DFT results

* Zr diffusion along the coincidence interface of Cu(111) with Si-terminated 3C-SiC(111), matched at 13:9 surface cells, rotated by 13.9°, SiC strained by -1.4% and -1.4%: DFT (PBEsol) (remark: the same calculation in r2SCAN missed its lab check; an idealized interface; may depend on the cell's width) energy difference between the substitutional Zr–vacancy pair on Cu sites and the most stable state of Zr there 0.72 eV